DFT results

| formula | symmetry | case | method | remark | result |
|---|---|---|---|---|---|
| Cu | Fm-3m | Mn-P pair (Mn on Cu's site and P on Cu's site), 108-site supercell | RPBE on rescaled r²SCAN geometries | the same calculation in r2SCAN missed its lab check on indium's pairs in Cu and Ag | maximum binding energy among the configurations examined (attraction positive) 0.104 eV |
| cubic Mo | Im-3m, #229 | interstitial H paired with F sitting off-centre in the Mo vacancy, 108-site supercell, F–H distance 2.33 Å, 2 shared host neighbors, F coordinated by 5 Mo and H by 4 Mo | RPBE on rescaled r²SCAN geometries | not checked against measurements; may include binding to the vacancy beside F; the interaction reaches far, so further shells and periodic images may matter | binding energy E<sub>b</sub> (positive values indicate an attractive interaction) 0.278 eV |